perovskite-phase KNbO3, (001) epitaxial film at a biaxial misfit strain of 0%, R3m phase, pseudocubic axes chosen so that a ≤ b by r2SCAN+rVV10 (remark: not checked against measurements; the cell is polar, so this may be a frozen ferroelectric's response) → ionic polarization P_ion (nominal charges) 25.5 μC cm⁻²
wurtzite ZnO [P63mc], P on O's site, in its lowest form at each charge by hybrid DFT (HSE06) (remark: not checked against measurements) → ΔEf (q = 0) at a hydrostatic volume change ΔV/V0 = -1.5% 190 meV, ΔEf (q = 0) at a hydrostatic volume change ΔV/V0 = +1.5% -186 meV, formation energy at -2% (001) biaxial strain relative to the unstrained crystal, q = 0 179 meV, formation energy at +2% (001) biaxial strain relative to the unstrained crystal, q = 0 -353 meV, strain-induced shift in formation energy for the lowest-energy defect orientation, uniaxial stress along [100], -1% strain, q = 0 -3 meV, strain-induced shift in formation energy for the lowest-energy defect orientation, uniaxial stress along [100], +1% strain, q = 0 -55 meV
otherwise H-covered Si(110), gain peak (mostly the symmetric Si-H stretch of SiH3 bonded to Si) in the infrared difference spectrum (after less before, reacting groups only, field normal to the surface, 20 cm-1 line width) of the step SiH3Cl(g) → SiH3* + Cl* (at two bonded surface atoms (bare Si and bare Si)), 1.3 nm² cell by r2SCAN+rVV10 (remark: not checked against measurements; this method's intensities are noisy on Si and Ge, and weak ones by twofold or more; the product may have lower forms) → height-matched single-line IR intensity gained per simulation cell 18 km/mol
the gas-phase dissociative ionization e⁻ + InFBr2 → InBr2⁺ + F + 2 e⁻ by ωB97M-V//ωB97X-D3(BJ) (remark: not checked against measurements) → minimum energy thermochemically required for the reaction at 0 K 12.27 eV
gas-phase dissociative electron attachment e⁻ + SnCl3(StBu) → SnCl2(StBu) + Cl⁻ by ωB97M-V//ωB97X-D3(BJ) (remark: not checked against measurements) → minimum energy thermochemically required for the reaction at 0 K 0.04 eV
hydrogen abstraction from CH3CH2OH* by acac*, yielding CH3CH2O* and Hacac*, on Rh(111), Hacac: acetylacetone (enol), acac: acetylacetonate by r2SCAN+rVV10//rev-vdW-DF2 (remark: the same calculation in rev-vdW-DF2 missed its lab check; a lower minimum lies just before the saddle; the slab's lower magnetic state isn't used) → transition-state energy relative to the separately adsorbed reactants 0.14 eV
dissociation of adsorbed SiH3OC(CH3)(CHC(CH3)(O)) into acac* and SiH3* on Mo(110), acac: acetylacetonate by RPBE//rev-vdW-DF2 (remark: it probably has a faster way to split) → ETS − E(gas-phase reactant) -2.04 eV
the gas-phase dissociation GaMe(SMe)⁻ → Ga(SMe)⁻ + CH3 by ωB97M-V//ωB97X-D3(BJ) (remark: not checked against measurements) → D(0 K) 2.54 eV
monoclinic HfO2 [P2_1/c], Zr_Hf–H_i center, charge +1, C1 symmetry, local vibrational mode: the 2nd highest of 2, a bend or wag of H across its bond to O by DFT (r2SCAN) → harmonic wavenumber shift Δν for ¹⁸O-for-¹⁶O substitution at one oxygen atom 0.98 Å from the defect's hydrogen -3.3 1/cm
neutral Rh atom interacting with a neutral Sb atom in vacuum, lowest state identified, atoms colliding head-on, vs. initial relative kinetic energy by scalar-relativistic PBE0 (remark: not checked against measurements) → r_min(E = 1000 eV) 0.711 Å, r_min(E = 3000 eV) 0.514 Å
gas-phase reaction SiF3(NiPr2) → SiF3(NHiPr) + propene by transition-state theory on ωB97M-V//PBE0-D3(BJ) (remark: not checked against measurements) → log10 of the high-pressure-limit unimolecular rate constant k∞ in s⁻¹ at 200 °C -18.9, log10 of the high-pressure-limit unimolecular rate constant k∞ in s⁻¹ at 300 °C -13.2, log10 of the high-pressure-limit unimolecular rate constant k∞ in s⁻¹ at 400 °C -9.2
gas-phase reaction MoF6 + SiH(NH2)3 → MoHF5 + SiF(NH2)3, second reactant: a molecular model of a hydride on nitride; surface modeled: silicon nitride by PBE0-D3(BJ)//ωB97X-D3(BJ) (remark: not checked against measurements) → ΔH_rxn at 298 K -47.3 kJ/mol
substitutional Ge on the S site in a freestanding puckered GeS monolayer by hybrid DFT (HSE06) (remark: the same atoms are lower as another defect; such values missed their lab check) → (+1/0) level relative to the valence band maximum 0.21 eV, (+1/0) level's depth below the conduction band minimum 2.24 eV, charge-state transition energy E(+1/0) on the absolute vacuum scale -5.38 eV, (0/-1) level relative to the valence band maximum 1.73 eV, (0/-1) level's depth below the conduction band minimum 0.72 eV, charge-state transition energy E(0/-1) on the absolute vacuum scale -3.86 eV
CHNH2* decomposition to NH2* + CH* on an Ni-terminated δ-Ni2Si(100) slab with axes labelled so that b < a < c by optB88-vdW//rev-vdW-DF2 (remark: not checked against measurements) → ΔEr (each adsorbed species calculated separately) -0.34 eV
the reaction H2O* + Cl* → HCl* + OH* on Al-terminated RuAl(100) by harmonic transition-state theory on optB88-vdW//rev-vdW-DF2 (remark: the same calculation in rev-vdW-DF2 missed its lab check on barriers; a lower minimum lies just before the saddle) → log10 of the forward rate constant in s⁻¹ at 200 °C, per site at unit coverages 4.5, log10 of the forward rate constant in s⁻¹ at 300 °C, per site at unit coverages 6.0, log10 of the forward rate constant in s⁻¹ at 400 °C, per site at unit coverages 7.1
otherwise H-covered AlN(0001)-2×2 with N adatoms, reaction NH2* + H* → NH3(g) (recombinative desorption) at an adatom and the nearest rest atom (N-H and Al-NH2), lateral cell size 1.00 nm² by r2SCAN+rVV10 (remark: this method missed its lab check on barriers) → activation energy Ea 2.08 eV, back-reaction barrier from the surface-bound products 0.19 eV, effective barrier with desorption included (largest climb from any state to a later one along the reaction path) 3.74 eV
amorphous In-Ga-O with In:Ga = 3:1, O atom (bonded to 3 In and 1 Ga; 3.01 Å from the defect) at interstitial H (charge +1; as a hydroxyl; nearest metals In at 2.5 Å, In at 2.7 Å, In at 2.7 Å, Ga at 2.8 Å and Ga at 2.9 Å) by DFT (r2SCAN) (remark: not checked against measurements; a learned potential made the glass; includes a lasting rearrangement of the glass; without the cell's charged background, about 0.2 eV higher per unit of positive charge; with the core hole its sign may differ) → initial-state O 1s core-level shift (CLS) from the mean O binding energy in the defect-free film -0.32 eV, change in the atom's initial-state O 1s binding energy on introducing the defect 0.16 eV
zinc-blende GaAs [F-43m], N on As's site next to a vacancy of As, charge 0, spin 1/2, about C1 symmetry, nucleus: N with 4 Ga at 2.04 to 2.07 Å, part of the defect, 2.07 Å from the atom with the most spin by hybrid DFT (HSE06) (remark: this charge is never the stable one) → ¹⁴N isotropic hyperfine coupling constant 36.6 MHz, dipolar hyperfine coupling T of ¹⁴N (A∥ = A_iso + 2T) 3.23 MHz, ¹⁴N quadrupole coupling constant e²qQ/h -0.50 MHz, asymmetry parameter η 0.29, spin density integrated over the atom's Voronoi cell 0.079 electrons, s-orbital spin population in the atom's PAW sphere 0.012 electrons
aqueous cleavage of the Si-O bond of Si(OH)-O at a corner of the prism Si6O9, on the edge between its two triangles, whose other corners bear H (a cluster model of SiO2) by HF2⁻, microsolvated by 3 extra waters, 1 mol/L etchant, associative route by LC-ωPBE-D3(BJ)/SMD//B3LYP-D4 (remark: this method missed its lab check) → ΔG‡(25 °C, largest rise from reactants or any earlier minimum) 65.0 kJ/mol, log10 of the Eyring rate constant per bond (s⁻¹) at 25 °C and 1 M etchant 1.4
Si-O bond-breaking step in wet etching of low-k SiCOH (modeled by the Si(OSiH3)2(CH3)-OSiH3 cluster) by aqueous H2F3⁻, microsolvated by 3 extra waters, 1 mol/L etchant, associative route by r2SCAN-D4/SMD//B3LYP-D4 (remark: this method missed its lab check; the change with temperature is unreliable) → log10 of the Eyring rate constant per bond (s⁻¹) at 80 °C and 1 M etchant 2.3
zinc-blende GaP, Mg_Ga by HSE06 + a hydrogenic model with r2SCAN's band mass (remark: not checked against measurements) → (0/-1) level relative to the valence band maximum 0.06 eV, (0/-1) level's depth below the conduction band minimum 2.20 eV [experiment: GaP (F-43m): defect level above the valence band 60 meV (for Mg, acceptor, Ga site); GaP (zincblende, F-43m): defect level above the valence band 0.0599 eV (for Mg, acceptor, Ga site)]
amorphous InGaZnO4 with 6.9 OH groups/nm², In atom (bonded to 3 Cl, and to 2 O of the surface) of intact adsorbed InCl3, adsorbate coverage of 0.86 per nm² by PBEsol ΔSCF on r2SCAN+rVV10 geometries (remark: its lab check passed, but had no case like this; one small patch, and a learned potential made the glass; the surface is metastable, as it has a lower form; partly dissociated, with a bond stretched by over 18%; a bond of the surface opens) → indium 3d5/2 core-electron binding energy shift (ΔCEBE) from the same level in the substrate 1.29 eV
gas-phase reaction ReCp(CO)2(PMe3) → ReCp(CO)2 + PMe3 by CCSD(T)//PBE0-D3(BJ) (remark: not checked against measurements) → ΔH_diss(298 K) of the bond 296.1 kJ/mol
Cl-modified Cu(100) (1.0 Cl nm⁻² added to the bare surface), recoil ejection of Cl from the surface, outermost Cl atom with 4 Cl-Cu bonds to the surface, recoil along the outward surface normal, 1.01 nm² cell, 0 K by r2SCAN molecular dynamics (remark: this method missed its lab check on differences between elements' cohesive energies; the fragment may still share charge with the slab where its flight was stopped) → recoil energy threshold 3.67 eV, threshold recoil energy divided by the unrelaxed removal energy 1.02